Computed values

| Compound | Symmetry | Case | Method | Cell volume per atom [A^3/atom] |
|---|---|---|---|---|
| Sr2AlO3H | I4mm | +1.5% biaxial strain in the (110) plane | r2SCAN | 13.3 |
| Cu₂CdGeS₂Te₂ | C2 | - | HSE06 | 24.2 |
| Hf₂Mn₃Ga | R3̄m | - | r2SCAN | 14.3 |
| MnCuPtAu | Pmmm | - | PBEsol | 14.3 |